Simulation summary

| Crystal | Symmetry | Case | Method | Remark | Result |
|---|---|---|---|---|---|
| Al4 Ca1 (100) | I4/mmm | t_film = 8.6 Å | PBEsol | doubtful | density of states within about 0.2 eV of the Fermi level 0.377 states/eV per atom |
| Nb1 Sn1 Y1 (100) | P4/nmm | t_film = 8.3 Å | PBEsol | doubtful | density of states within about 0.2 eV of the Fermi level 0.856 states/eV per atom |
| Al1 Mg1 Ni2 | Fm3̄m | - | r2SCAN | - | density of states within about 0.2 eV of the Fermi level 0.564 states/eV per atom; mean Fermi velocity 5.768 10⁵ m/s |
| Ba3 In2 Pd7 | - | (100)-oriented slab, ca. 14 Å thick, in the ordered crystal's own setting, outermost In sites occupied by Ga | v2-sregTM | doubtful: a label or description may not fit the structure that was computed | density of states within about 0.2 eV of the Fermi level 0.465 states/eV per atom |
| Al1 Au2 Ca1 Ga1 (100) | P4/nmm | t_film = 6.5 Å | r2SCAN | doubtful | density of states within about 0.2 eV of the Fermi level 0.417 states/eV per atom |
| Au1 Sb2 Sn1 (100) | Cmmm | t_film = 8.8 Å | PBEsol | doubtful | density of states within about 0.2 eV of the Fermi level 0.765 states/eV per atom |
| Al4 Cu2 Ti3 (001) | C2/m | t_film = 13.5 Å | HSE06 | - | density of states within about 0.2 eV of the Fermi level 0.348 states/eV per atom |
| Cu1 Ga2 Sc2 | P4/mbm | - | MS1 | - | density of states within about 0.2 eV of the Fermi level 0.597 states/eV per atom |
| Au1 Bi1 Sn1 (110) | F4̄3m | t_film = 4.8 Å | PBEsol | - | density of states within about 0.2 eV of the Fermi level 0.487 states/eV per atom |
| Bi1 Mg5 | - | (101̄0)-oriented slab, approximately 8 Å in thickness, {11-20}-oriented in the parent hexagonal frame, cadmium in place of the outermost magnesium | HSEsol | - | density of states within about 0.2 eV of the Fermi level 0.340 states/eV per atom |
| Hf1 In2 | - | (010)-oriented slab, roughly 14 Å in thickness, outermost In sites occupied by Sn | optB86b-vdW | - | density of states within about 0.2 eV of the Fermi level 0.478 states/eV per atom |
| B6 Nb2 Y1 (101̄0) | P6/mmm | t_film = 18.8 Å | PBEsol | - | density of states within about 0.2 eV of the Fermi level 0.245 states/eV per atom |
| CsReCl6 | R-3 | (11-20) surface, 14.0 Å film | PBEsol | - | density of states within about 0.2 eV of the Fermi level 0.662 states/eV per atom; spin polarisation near the Fermi level 99.99 %; largest spin moment on one atom 1.268 μB |
| Pd7InSb2 | I4/mmm | (100) surface, 6.0 Å film | r2SCAN | - | density of states within about 0.2 eV of the Fermi level 0.386 states/eV per atom |
| Al4 Au1 Pd1 | - | (101)-oriented slab, ~14 Å slab cut parallel to the {111} planes of the cubic parent structure | HISS | doubtful | density of states within about 0.2 eV of the Fermi level 0.371 states/eV per atom |
| Zr2TiRh3 | Immm | (001) surface, 21.9 Å film | r2SCAN+SOC | - | density of states within about 0.2 eV of the Fermi level 0.477 states/eV per atom |